DFT results

[HSE] Ba on Mo's site in free-standing monolayer 2H-MoS2 (remark: a further charge may be stable): stable charge state at midgap Fermi level = 0.00 e, most positive thermodynamically stable charge = 1 e, smallest stable q (signed) = -1 e